Simulation summary

Within vdW-DF-cx, AuK$_2$I$_3$Br$_2$ [P-1] (remark: doubtful) is found to have a hole conductivity effective mass (directional harmonic mean) of 0.128 m0.
Within r2SCAN+SOC, ZrCu$_2$Tl$_2$S$_4$ [C2/m] (remark: doubtful) is found to have a hole conductivity effective mass (directional harmonic mean) of 0.986 m0.